Calculated properties

TPSSh gives CdGa2SiAs4 (space group I-42m) a theoretical Eg of 1.05 eV. GGA-PBEsol gives Ga2 S1 Te2 (space group Imm2, No. 44) (+1.5% biaxial strain in the (100) plane, other dimensions held) a theoretical Eg of 1.30 eV.